## MoTaTe₄ (space group P6̄m2, no. 187)
DFT-LDA results
DOS within ~0.2 eV of EF: 0.555 states/eV per atom